Simulation summary

Crystal  Case  Theory  Remark  Result
interstitially incorporated Mo in amorphous Ru50Ti50  relaxed from the largest voids, mean over sites  PBEsol on r2SCAN geometries  not checked against measurements; a learned potential made the glass  insertion energy at the transition state of the easiest hop, with respect to bulk Mo 2.06 eV
an extra Al atom in amorphous Ru50Ti50  relaxed from the largest voids, mean over sites  PBEsol on r2SCAN geometries  not checked against measurements; a learned potential made the glass; other atoms move most in some hops; some hops don't start from their lowest state; the glass settled further at some sites  insertion energy at the transition state of the easiest hop, with respect to bulk Al 0.29 eV
an extra Na atom in amorphous Cu50Ta50  relaxed from the largest voids, mean over sites  RPBE on r2SCAN geometries  not checked against measurements; a learned potential made the glass; some hops end in hardly any well  insertion energy at the transition state of the easiest hop, with respect to bulk Na 3.39 eV
interstitially incorporated Ir in amorphous Cu50Zr50  relaxed from the largest voids, mean over sites  RPBE on r2SCAN geometries  not checked against measurements; a learned potential made the glass; some hops end in hardly any well; other atoms move most in some hops  insertion energy at the transition state of the easiest hop, with respect to bulk Ir -0.72 eV
an extra Ir atom in amorphous Cu50Ta50  relaxed from the largest voids, mean over sites  RPBE on r2SCAN geometries  not checked against measurements; a learned potential made the glass; other atoms move most in some hops  insertion energy at the transition state of the easiest hop, with respect to bulk Ir 0.89 eV
an extra Al atom in amorphous Ni55W45  relaxed from the largest voids, mean over sites  PBEsol on r2SCAN geometries  not checked against measurements; a learned potential made the glass; other atoms move most in some hops  insertion energy at the transition state of the easiest hop, with respect to bulk Al 1.76 eV
interstitially incorporated Rh in amorphous Ru80P20  relaxed from the largest voids, mean over sites  RPBE on r2SCAN geometries  not checked against measurements; a learned potential made the glass; some hops don't start from their lowest state; other atoms move most in some hops; some hops end in hardly any well  insertion energy at the transition state of the easiest hop, with respect to bulk Rh 1.42 eV
interstitially incorporated Rh in amorphous Ni50Ta50  relaxed from the largest voids, mean over sites  r²SCAN  not checked against measurements; a learned potential made the glass; other atoms move most in some hops  insertion energy at the transition state of the easiest hop, with respect to bulk Rh 1.17 eV
an extra Hf atom in amorphous Ru50Ta50  relaxed from the largest voids, mean over sites  RPBE on r2SCAN geometries  not checked against measurements; a learned potential made the glass; some hops end in hardly any well  insertion energy at the transition state of the easiest hop, with respect to bulk Hf 1.87 eV
interstitially incorporated Si in amorphous Ru70Ta30  relaxed from the largest voids, mean over sites  RPBE on r2SCAN geometries  not checked against measurements; a learned potential made the glass; other atoms move most in some hops  insertion energy at the transition state of the easiest hop, with respect to bulk Si -0.19 eV